DFT results

optB88-vdW//rev-vdW-DF2 predicts that dissociation of adsorbed cyclo[C(CH(CH₃)₂)CH₂CH₂CH(CH₃)CHCH] into cyclo[C(CH(CH₃)₂)CH₂CH₂C(CH₃)CHCH]* and H* on Ru(0001) (remark: the same calculation in rev-vdW-DF2 missed its lab check) has a transition-state energy relative to the adsorbed reactant of 0.68 eV.

r2SCAN+rVV10//rev-vdW-DF2 predicts that the reaction MoH2Cp2* → MoH2(Cp)* + (Cp)* on Mo(110) precovered with 1.7 (Cp) per nm² (1.75 nm² of surface per periodic cell) (remark: the same calculation in rev-vdW-DF2 missed its lab check on clean surfaces' barriers; the barrier may be far too high, as the path may not begin at the reactant's lowest pose) has a transition-state energy relative to the adsorbed reactant of 1.07 eV and a saddle-point energy with respect to the gaseous reactant of -3.54 eV.